First-principles data

Within PET-MAD-S 1.6 (machine-learned potential), YScTe in P4/nmm, tetragonal (remark: without LO-TO splitting) is found to have an ω_max(Γ) of 276 cm⁻¹.